Calculated properties

SnGeSi6O16 in C2 / DFT-PBEsol / energy of mixing from GeSi3O8 and SnSi3O8 in the C2 structure: 0.614 meV/atom